Calculated properties

amorphous InGaZnO4, Ga atom (bonded to 4 O; 2.91 Å from the defect) at interstitial H (charge -1; as a hydroxyl; nearest metals In at 2.5 Å, Ga at 2.6 Å, Ga at 2.7 Å, In at 2.8 Å and Ga at 2.9 Å)
functional: HSE06 on r2SCAN geometries
remark: such values missed their lab check; a learned potential made the glass; metals trap two of the electrons, and in HSE06 such forms are almost never as stable as charge +1
NQCC C_Q for Ga-71: 17.5 MHz